Calculations on CdHgZn₂S₄ in R3m (uniaxially strained by -3% along [112̄0]) with PBEsol yield a lowest optical phonon at the zone centre (negative if imaginary) of 25.56 cm⁻¹.

With BEEF-vdW, we obtain for L12 Pt₃Pb in Pm3̄m a lowest optical phonon at the zone centre (negative if imaginary) of 76.10 cm⁻¹.

Calculations on MgHgSe2 in I-42d with r2SCAN yield a lowest optical phonon at the zone centre (negative if imaginary) of 27.99 cm⁻¹, a mean lattice thermal conductivity at 300 K of 0.934 W/(m K), a lattice thermal conductivity across the c axis at 300 K of 0.927 W/(m K) and a mean lattice thermal conductivity at 300 K with a single isotope of each element of 0.943 W/(m K).

Calculations on CoNiGeSi₃ in R3m (uniaxial [0001] strain of +1.6%, laterally clamped) with SevenNet-l3i5 (machine-learned potential) yield a lowest optical phonon at the zone centre (negative if imaginary) of 85.47 cm⁻¹.

With PBEsol, we obtain for CsRbPdH₂ in R3m a lowest optical phonon at the zone centre (negative if imaginary) of 47.81 cm⁻¹.

Calculations on CdTiTeO₆ in P312 with B3LYP yield a lowest optical phonon at the zone centre (negative if imaginary) of 88.86 cm⁻¹.

With PBEsol, we obtain for TaRhCo₄ in F4̄3m a lowest optical phonon at the zone centre (negative if imaginary) of 104.6 cm⁻¹.

With r2SCAN, we obtain for In₄AsBi₃ in R3m a lowest optical phonon at the zone centre (negative if imaginary) of 21.85 cm⁻¹.

Calculations on VNbMoP₃ in R3 ((0001) biaxial strain, ε = -1.6%) with HSE06 yield a lowest optical phonon at the zone centre (negative if imaginary) of 217.2 cm⁻¹.

Calculations on MgHg₃S₂Te₂ in R3m with vdW-DF2 yield a lowest optical phonon at the zone centre (negative if imaginary) of 16.58 cm⁻¹.

With r2SCAN, we obtain for In₂Al₂N₃As in Pmm2 a lowest optical phonon at the zone centre (negative if imaginary) of 73.39 cm⁻¹.

With SevenNet-l3i5 (machine-learned potential), we obtain for Pb5SnS4Se2 in P-3m1 a lowest optical phonon at the zone centre (negative if imaginary) of -37.90 cm⁻¹.

With r2SCAN, we obtain for ordered Si₀.₅Ge₀.₅ in P3m1 a lowest optical phonon at the zone centre (negative if imaginary) of 61.88 cm⁻¹.

Calculations on Mg₄Au₃Ga in P4/mmm with PBEsol yield a lowest optical phonon at the zone centre (negative if imaginary) of 46.31 cm⁻¹.

With r2SCAN, we obtain for MgTe in F-43m (+6.75% shear strain between [001] and [110]) a lowest optical phonon at the zone centre (negative if imaginary) of 234.9 cm⁻¹, a mean electronic relative permittivity of 4.983 and a long-wavelength refractive index (mean over directions) of 2.232.

With r2SCAN, we obtain for Os₆AlSi in P4/mmm (fixed Ni₆AlSi cell) a lowest optical phonon at the zone centre (negative if imaginary) of 41.77 cm⁻¹.